SrIn2P2 [No. 166], Zn dopant on an In site, 1 in 14
functional: PET-MAD-S 1.6+D3(BJ) (machine-learned potential)
energy of substitution: 0.3 eV

Ba3SeO6 [R-3], Sr substituting for Ba (6-fold site), 1 in 9
functional: PBEsol+D3(BJ)
remark: doubtful: it includes the strain energy of another functional's geometry
energy of substitution: -0.8 eV

ordered Zr0.5Ti1.5Ru [No. 123], W dopant on a Ti site (13-fold site), 1 in 12
functional: PET-MAD-S 1.6 (machine-learned potential)
energy of substitution: 1.2 eV

Hg2Zn4STe5 [P1], Al substituting for Zn (site 4 of 4), 1 in 12
functional: PET-OMat-S+D3(BJ) (machine-learned potential)
energy of substitution: 0.0 eV

ordered Sn0.125Ge0.625Si0.25 [No. 38], C dopant on a Si site, 1 in 8
functional: DFT-r2SCAN
energy of substitution: 2.2 eV

ordered Mg0.25Cd0.75Te [No. 215], S dopant on a Te site, 1 in 16
functional: DFT-PBEsol
energy of substitution: -0.5 eV

CrIr3 [No. 221], Ge dopant on a Cr site, 1 in 8
functional: DFT-PBEsol
energy of substitution: 0.7 eV

Pt2AgSe4 [No. 141], Pd dopant on a Pt site, 1 in 8
functional: r²SCAN+SOC
remark: doubtful: it includes the strain energy of another functional's geometry
energy of substitution: 0.0 eV